Compound & Space group & Case & Functional & Vacuum work function [eV] \\
\hline
TaNi₃ & R3̄m & (0001) face, 6.4-Å-thick slab & r2SCAN+rVV10 & 5.06 \\